Calculated properties

1. ScAsO3 [R3m]: r2SCAN largest coupling of a longitudinal thickness vibration 7.5 %, largest longitudinal piezoelectric strain coefficient 13.6 pC/N, largest transverse coefficient e31,f of a clamped film 0.70 C/m², largest longitudinal piezoelectric voltage coefficient 139.8 mV m/N, hydrostatic piezoelectric coefficient 4.31 pC/N, least principal strain coefficient in a field along the polar axis 1.2 pC/N
2. ZnAlON [Pca21]: r2SCANh formation energy -1.71 eV/atom
3. AuSb [Fm-3m, cubic]: r2SCAN+rVV10, harmonic lowest optical phonon at Γ (negative if imaginary) by r2SCAN 122 cm⁻¹, highest phonon at Γ without the LO shift by r2SCAN 122 cm⁻¹, lowest phonon among the waves that double the cell (negative if imaginary) by r2SCAN 38 cm⁻¹, most imaginary phonon (negative, or 0 if there is none) by r2SCAN 0 cm⁻¹, top of the phonon spectrum by r2SCAN 139 cm⁻¹, mean phonon frequency by r2SCAN 86 cm⁻¹
4. HgCuAgGeS4 (110) [I-4, tetragonal]: r2SCAN surface energy 0.47 J/m2